Simulation summary

When Rh2In3 (P-3m1) (under 16 GPa pressure) is calculated with r²SCAN, the change in cell volume is -9.258 %.